oxygen vacancy in amorphous In–Zn–O (In:Zn = 1:1) by HSE06 (relaxed in HSE06) + transition-state theory with r2SCAN prefactors (remark: a learned potential made the glass; not checked against measurements) => standard deviation among samples of the activation energy of the defect diffusivity D, charge +2, 100 to 400 °C 0.14 eV
interstitial hydrogen in amorphous InGaZnO₄ quenched at 270 K/ps by DD-PBE0 + transition-state theory with r2SCAN prefactors (remark: a learned potential made the glass; the activation energy is too high, to judge by measurements) => standard deviation among samples of the activation energy of the defect diffusivity D, charge +1, 100 to 400 °C 0.24 eV
hydrogen interstitial defect in a-Sn-Zn-O, Sn/Zn = 1/1 by DD-PBE0 + transition-state theory with r2SCAN prefactors (remark: a learned potential made the glass; the activation energy is too high, to judge by measurements on In-Ga-Zn oxides) => standard deviation among samples of the activation energy of the defect diffusivity D, charge +1, 100 to 400 °C 0.14 eV
interstitial H in amorphous In-Hf oxide (In:Hf = 5:1) by HSE06 (relaxed in HSE06) + transition-state theory with r2SCAN prefactors (remark: a learned potential made the glass; the activation energy is too high, to judge by measurements on In-Ga-Zn oxides) => standard deviation among samples of the activation energy of the defect diffusivity D, charge +1, 100 to 400 °C 0.21 eV